First-principles data

| Compound | System | Functional | Remark | Result |
|---|---|---|---|---|
| clean (101)-oriented anatase-type TiO$_{2}$ surface | surface O atom (bonded to 2 Ti, and to Al of the adsorbate; level with the adsorbate-free surface's top heavy atom) beside intact adsorbed AlCl3, adsorbed at an areal density of 0.86/nm² | r2SCAN ΔSCF on r2SCAN+rVV10 geometries | its lab check passed, but had no case like this | O 1s binding energy (referenced to the vacuum level of the adsorbate-free surface, calibrated to one measured line) 536.26 eV; ΔE$_{B}$(O 1s) relative to the substrate line 0.68 eV; ΔBE_initial(O 1s) vs. substrate peak 0.09 eV; final-state component of the O 1s CLS (referenced to the substrate line) 0.59 eV |
| hydroxylated wurtzite ZnO(0001) surface with 5.6 OH per nm² in bridge sites | surface O atom (bonded to H and 2 Zn; 0.2 Å above the adsorbate-free surface's top heavy atom) beside the adsorbed product of the step O-GaMe2* + H2O → O-GaMe(OH)* + CH4 (earlier: GaMe3 binds at O-H and loses Me as CH4), adsorbed at an areal density of 0.92/nm² | PBEsol ΔSCF on r2SCAN+rVV10 geometries | its lab check passed, but had no case like this; the slab has an unscreened polarization field; the slab's own field lowers the top's lines by roughly 0.2 eV against the substrate's; the product may have lower forms | O 1s binding energy (referenced to the vacuum level of the adsorbate-free surface, calibrated to one measured line) 534.57 eV; ΔE$_{B}$(O 1s) relative to the substrate line 1.04 eV |
| p(2×2) asymmetric-dimer phase of clean Si$_{0.5}$Ge$_{0.5}$(100) | O atom (in CO; bonded to C) of reacted Mo(CO)6 (split into C5MoO5 (on Ge and Si) and CO (on Si)), adsorbed at an areal density of 0.82/nm² | HSE06 ΔSCF on r2SCAN+rVV10 geometries | its lab check passed, but had no case like this; one random arrangement of the alloy; other products may be lower; less sure, as electrons probably drifted into a level that the hole pulls down | O 1s binding energy (referenced to the vacuum level of the adsorbate-free surface, calibrated to one measured line) 538.46 eV |
| hydroxylated hexagonal La2O3(0001), with 10.0 OH per nm² | surface O atom (bonded to H and 2 La, and to In of the adsorbate; donating an H bond to O; 0.2 Å above the adsorbate-free surface's top heavy atom) beside the adsorbed product of the step O-H* + InMe3 → O-InMe2* + CH4, coverage 0.83 per nm² | HSE06 ΔSCF on r2SCAN+rVV10 geometries | its lab check passed, but had no case like this; one of several forms of this termination; the surface is metastable, as it has a lower form; the product may have lower forms; a little less sure, as it converged slowly | O 1s binding energy (referenced to the vacuum level of the adsorbate-free surface, calibrated to one measured line) 534.38 eV |
| bare α-Al2O3(0001) | surface O atom (bonded to 3 Al, and to Ti of the adsorbate; 0.1 Å below the adsorbate-free surface's top heavy atom; one of 3 alike) beside intact adsorbed Ti(OMe)4, coverage 0.73 per nm² | r2SCAN ΔSCF on r2SCAN+rVV10 geometries | its lab check passed, but had no case like this | O 1s binding energy (referenced to the vacuum level of the adsorbate-free surface, calibrated to one measured line) 535.84 eV; ΔE$_{B}$(O 1s) relative to the substrate line 0.50 eV; ΔBE_initial(O 1s) vs. substrate peak 0.56 eV; final-state component of the O 1s CLS (referenced to the substrate line) -0.06 eV |
| hydroxylated β-Ga$_{2}$O$_{3}$(010) (5.8 terminal OH/nm², 5.8 bridging OH/nm²) | O atom (in CHO2; bonded to C, and to Ga of the surface; one of 2 alike) of the adsorbed product of the step OH* + HCOOH → O2CH* + H2O, adsorbed at an areal density of 0.73/nm² | PBEsol ΔSCF on r2SCAN+rVV10 geometries | its lab check passed, but had no case like this; the product may have lower forms | O 1s binding energy (referenced to the vacuum level of the adsorbate-free surface, calibrated to one measured line) 537.31 eV; ΔE$_{B}$(O 1s) relative to the substrate line 1.54 eV |
| 0.25 ML O(fcc)/Ir(111)-(2×2) | surface O atom (bonded to Ir, and to W of the adsorbate; 0.8 Å above the adsorbate-free surface's top heavy atom) beside intact adsorbed WOCl4, adsorbed at an areal density of 0.98/nm² | RPBE ΔSCF on r2SCAN+rVV10 geometries | its lab check passed, but had no case like this; partly dissociated, with a bond stretched by over 18%; at best metastable, as a reacted form is lower; a bond of the surface opens | O 1s binding energy (referenced to the Fermi level, calibrated to one measured line) 530.03 eV |
| clean (0001) surface of titanium | O atom (in C6H5CoO; bonded to C, and to 3 Ti of the surface) of the adsorbed product of the step CoCp(CO)2 → Co(C5H5)(CO)* + CO*, adsorbed at an areal density of 0.84/nm² | PBEsol ΔSCF on r2SCAN+rVV10 geometries | its lab check passed, but had no case like this; the product may have lower forms | O 1s binding energy (referenced to the Fermi level, calibrated to one measured line) 532.34 eV |